First-principles data

With a search for hops corrected in HSE06 (with a learned potential, which alone relaxed some or all structures), we obtain for Sr2FeNbO6 in I4/m (ion: O, by: vacancy, directions: 3) an Em(V_O) for 3D percolation (HSE06) of 0.68 eV.
Calculations on the (2 1 0) face of orthorhombic LuPdGa in Pnma with r²SCAN yield a work function Φ of 3.76 eV.
With r²SCAN, we obtain for the (3 1 1) face of monoclinic SnGe₇Si₁₆S₄₈ in C2 a specific surface energy of 0.18 J m-2.
With HSE, we obtain for SrLaAlO4 in I4mm an average volume per atom of 12.6 Å³ per atom.
Calculations on TiPd5Si in P4/mmm with GGA-PBEsol yield an area-averaged γ of the equilibrium crystal shape (ECS) of 1.863 J m-2, an ECS flatness of 1.04, a degree of elongation of the equilibrium particle shape of 1, a Wulff crystal sphericity of 0.94 and an E_form (5 nm NP) of -0.508 eV/atom.
With the study of a defect (r²SCAN, against HSE06's band edges), we obtain for a Se interstitial defect (Seᵢ) in beta-yttrium trifluoride a defect formation energy at mid-gap under the most favorable growth conditions of 6.03 eV and a ΔEf of the interstitial (EF at mid-gap, μ of the pure element) of 6.03 eV.
Calculations on tetragonal Ca₅Ni₃ in I4/mcm with revTPSS yield an average volume per atom of 24.2 Å³ per atom.
With HSEsol, we obtain for monoclinic TlAl₃₁Ge₁₆Te₁₆ in P2 an average volume per atom of 26.4 Å³ per atom.
Calculations on monoclinic Cu₂CdGeTe₂Se₂ in C2 with HSE yield a calculated minimum direct band gap of 0.77 eV.
Calculations on YMnAl in Imma with r²SCAN yield an E_surf for the lowest-energy termination of the most easily formed face of 1.07 J m-2 and an electron work function for the energetically most favorable surface orientation and termination of 3.17 eV.
With r²SCAN, from the Fermi surface, we obtain for hexagonal Hf₃Nb₂Al₃ in P6₃/mcm a ⟨ħω_p⟩ of 2.55 eV.
Calculations on the (1 1 0) face of tetragonal InGaBi₂ in I4̄2d with r²SCAN+rVV10 yield a specific surface energy of 0.47 J m-2.
Calculations on triclinic Sr₁₆Mn₈O₂₉ in P1 with a learned potential, on slabs that it relaxed and DFT didn't yield a mean surface energy γ of the equilibrium morphology (slabs relaxed by ML force field, not by DFT) of 1.00 J m-2, a Wulff area fraction of the main facet family from slabs relaxed with a machine-learning potential but not with DFT of 40 %, a Wulff shape flatness (MLIP-relaxed slabs, no DFT relaxation) of 1.3, an equilibrium morphology elongation (slabs optimised with an ML potential, not with DFT) of 1.04 and a Wulff shape sphericity (MLIP-relaxed slabs, no DFT relaxation) of 0.85.
Calculations on CaU2O6 in Immm with HSE yield a calculated minimum direct band gap of 2.56 eV.
Calculations on the (1 0 1) face of triclinic P₂S₇ in P1̄ with the study of adsorption in HSE06 (starting from r²SCAN+rVV10's structures) yield a HSE06 adsorption energy of H of 0.91 eV.
Calculations on tetragonal Ag₂ZnGeSe₄ in I4̄ with r²SCAN+rVV10 yield an average volume per atom of 24.4 Å³ per atom.
With HSE, we obtain for Na2SiN2 in Ibam a calculated minimum direct band gap of 3.94 eV.
With r²SCAN+rVV10, we obtain for Ag2HgSiTeSe3 in P1 a volumetric mass density of 6.46 g/cm^3, a signed distance to the hull of all other phases (positive above) of 41 meV atom⁻¹ and a crystal binding energy relative to isolated atoms of 3.06 eV/atom.
With HSE, we obtain for Ca3PbTi4O12 in Pm a calculated band gap of 3.02 eV.
With r²SCAN, we obtain for orthorhombic Zn₃Ti₂O₇ in Cmc2₁ a shear modulus of 77 GPa and a modulus of elasticity of 200 GPa.
Calculations on the (1 0 0) face of tetragonal KAlSe₂ in I4/mcm with r²SCAN yield a specific surface energy of 0.25 J m-2.
With the study of a defect (r²SCAN+rVV10, along one configuration coordinate), we obtain for C replacing N (C_N) in monoclinic (NO₂)AsF₆ (nitronium hexafluoroarsenate) in C2/m a Huang–Rhys parameter S of the defect center of 12.7 and a room-temperature spectral width of the acceptor emission of 0.856 eV.
Calculations on the (2 1̄ 1) face of triclinic Ag₁₆Sn₇RuTe₈S₁₆ in P1 with r²SCAN+rVV10 yield a specific surface energy of 0.39 J m-2.
With r²SCAN+U+rVV10, we obtain for the (1 0 2) face of monoclinic Ca₂Fe₇O₁₁ in C2/m a specific surface energy of 1.30 J m-2.